{"compound": "ScAlTiO5", "space_group": "Amm2", "method": "r2SCAN", "E_form [eV atom⁻¹]": -3.45}
{"compound": "sulvanite Cu3NbTe4", "space_group": "P-43m", "method": "r2SCANh", "E_form [eV atom⁻¹]": -0.41}
{"compound": "rhombohedral ZrNbSi2P5", "space_group": "R3m", "method": "r2SCAN+D4", "E_form [eV atom⁻¹]": -0.60}
{"compound": "monoclinic Ir5Se8", "space_group": "C2/m", "method": "r2SCAN+rVV10", "E_form [eV atom⁻¹]": -0.26}
{"compound": "tetragonal Li8Mg4Hg3CdP8", "space_group": "P-4", "method": "r2SCAN", "E_form [eV atom⁻¹]": -0.65}
{"compound": "orthorhombic Ba5In4Sb6", "space_group": "Pmmn", "method": "r2SCAN+rVV10", "E_form [eV atom⁻¹]": -0.95}
{"compound": "cubic Ti3Pd2InO", "space_group": "Fd-3m", "method": "PBEsol", "E_form [eV atom⁻¹]": -1.12}
{"compound": "trigonal CdZnW2N4", "space_group": "P-3m1", "method": "r2SCAN+rVV10", "E_form [eV atom⁻¹]": -0.36}
{"compound": "D019 Mn3Ge", "method": "r2SCAN", "E_form [eV atom⁻¹]": -0.12}
{"compound": "orthorhombic NaSr2Nb5O10", "space_group": "Pmc21", "method": "r2SCAN", "E_form [eV atom⁻¹]": -2.78}
{"compound": "cubic perovskite SrTaO3", "method": "r2SCAN", "E_form [eV atom⁻¹]": -3.12}
{"compound": "orthorhombic InAs7Se12", "space_group": "Pmc21", "method": "r2SCAN+rVV10", "E_form [eV atom⁻¹]": -0.15}
{"compound": "hexagonal Sc3PbBiTe", "space_group": "P63mc", "method": "r2SCAN+rVV10", "E_form [eV atom⁻¹]": -0.90}
{"compound": "MoO3", "space_group": "P31c", "method": "HSE06", "E_form [eV atom⁻¹]": -1.81, "experiment": "MoO3 (Pnma): formation enthalpy -180 kcal/mol"}
{"compound": "Li2Cu5Be6", "space_group": "R-3m", "method": "r2SCAN", "E_form [eV atom⁻¹]": -0.06}
{"compound": "cubic LiScRhSb", "space_group": "F-43m", "method": "PBEsol", "E_form [eV atom⁻¹]": -0.89}